First-principles data

## layered hexagonal (held flat) AlN with Y on 16.7% of the cation sites, clamped to the wurtzite phase's (0001) plane at +3% biaxial strain, one quasi-random Al40Y8N48 cell
PBEsol results
remark: the same calculation in HSE06 missed its lab check
calculated Eg (counting any defect levels): 2.02 eV

## m-phase HfO₂ (P21/c), La dopant at 6.25% of cation sites, O vacancies at 1.56% (charge-compensating) and 3.12% (uncompensated) of O sites, 0 GPa, Hf₃₀La₂O₆₁ quasirandom supercell, single configuration
HSE06 results
remark: not checked against measurements
calculated Eg (counting any defect levels): 1.36 eV

## N-doped monoclinic Hf₀.₅Zr₀.₅O₂ (P21/c) with N on 3.12% of anion sites and charge-compensating vacancies on 1.56% of O sites, in-plane cell vectors of the polar phase's (001) plane scaled by 0% biaxial strain, own orientation of lowest energy, one special quasi-random Hf₁₆Zr₁₆O₆₁N₂ cell
HSE06 on r²SCAN+rVV10 geometries results
remark: not checked against measurements
calculated Eg (counting any defect levels): 4.95 eV

## Y,Ga-codoped polar orthorhombic (Pca2_1) Hf₀.₅Zr₀.₅O₂ with Y on 3.12% and Ga on 3.12% of the cation sites and compensating vacancies on 1.56% of the O sites, stress-free, single Hf₁₅Zr₁₅YGaO₆₃ special quasirandom structure, lowest-barrier path found without constraints for polarization reversal in 32 formula units
HSE06 on r²SCAN+rVV10 geometries results
calculated Eg (at the transition state): 5.42 eV

## an antiparallel bilayer of SnSe2 on GaSe in AbbA BaC stacking, sites lettered from the bottom, anions in capitals, strained to a common lattice
HSE06 on r²SCAN+rVV10 geometries results
remark: not checked against measurements
calculated Eg: 1.15 eV

## polar orthorhombic (Pca21) Hf0.5Zr0.5O2 with Al on 6.25% of the cation sites and compensating vacancies on 1.56% of the O sites, clamped to the polar phase's (001) plane at 0% biaxial strain, in its own lowest orientation, one quasi-random Hf15Zr15Al2O63 cell
PBEsol results
remark: not checked against measurements
calculated Eg (counting any defect levels): 3.60 eV

## polar o-phase of Hf₀.₅Zr₀.₅O₂ (Pca2₁), uniform switching with polar-spacer interchange, (111) film, ε_biax = -2%, one quasirandom Hf₁₆Zr₁₆O₆₄ cell
HSE06 on r²SCAN+rVV10 geometries results
calculated Eg (at the transition state): 5.97 eV

## rutile-structured TiO₂ with 1 aluminum substituted for titanium and 1 interstitially incorporated hydrogen per 8 formula units, most energetically favorable configuration examined, (001) film with 0% biaxial misfit strain, symmetry P1
PBEsol results
remark: not checked against measurements
calculated Eg: 2.15 eV

## AbC BaC-stacked antiparallel heterobilayer of SnS₂ on HfS₂, bottom-up stacking notation, uppercase anions, strained into a commensurate 1×1 cell
r²SCAN+rVV10 results
remark: not checked against measurements
calculated Eg: 1.53 eV

## tetragonal (P42/nmc) ZrO₂ co-doped with 6.25 at.% Sc and 3.12 at.% Mo (cation basis), 0 GPa, Zr₂₉Sc₂MoO₆₄ quasirandom supercell, single configuration
HSE06 results
remark: not checked against measurements
calculated Eg (counting any defect levels): 3.93 eV

## Ce-substituted Pca2₁ ZrO₂, 12.5% of cation sites, (001) thin film under +2% biaxial strain, one quasirandom Zr₂₈Ce₄O₆₄ supercell
HSE06 on r²SCAN+rVV10 geometries results
remark: not checked against measurements
calculated Eg (counting any defect levels): 3.74 eV

## Ce-doped orthorhombic Pbcn HfO₂ with 6.25% of cation sites doped, in-plane cell vectors of the polar phase's (111) plane scaled by +3% biaxial strain, own orientation of lowest energy, one special quasi-random Hf₃₀Ce₂O₆₄ cell
PBEsol results
remark: not checked against measurements
calculated Eg (counting any defect levels): 2.22 eV

## parallel bilayer of boron phosphide on MoS2 in AbA Ca stacking, bottom-up stacking notation, uppercase anions, strained into a commensurate 1×1 cell
r²SCAN+rVV10 results
remark: not checked against measurements
calculated Eg: 1.03 eV

## polar orthorhombic (Pca21) ZrO2 with Pb on 3.12% of the cation sites and compensating vacancies on 1.56% of the O sites, stress-free, one quasi-random Zr31PbO63 cell, uniform polarization reversal with oxygen crossing the cation planes, through Pbcm
HSE06 on r²SCAN+rVV10 geometries results
calculated Eg (at the transition state): 4.14 eV

## monoclinic (P21/c) ZrO2 with Ba on 3.12% of the cation sites and compensating vacancies on 1.56% of the O sites, clamped to the polar phase's (001) plane at +1% biaxial strain, in its own lowest orientation, one quasi-random Zr31BaO63 cell
HSE06 on r²SCAN+rVV10 geometries results
remark: not checked against measurements
calculated Eg (counting any defect levels): 5.26 eV

## Ce-substituted Pca2₁ Hf₀.₂₅Zr₀.₇₅O₂, 6.25% of cation sites, unstressed, a single quasi-random Zr₂₃Hf₇Ce₂O₆₄ supercell, uniform P reversal in which polar and spacer layers trade places
HSE06 on r²SCAN+rVV10 geometries results
remark: the band's highest image may be no saddle; another path to the same state is lower
calculated Eg (at the transition state): 4.21 eV